CrBiCa₂O₆ in P2₁/m by r2SCAN+U → root-mean-square displacement of Ca along one axis at 298 K 0.084 Å, root-mean-square displacement of Bi along one axis at 298 K 0.055 Å, root-mean-square displacement of Cr along one axis at 298 K 0.061 Å, root-mean-square displacement of O along one axis at 298 K 0.086 Å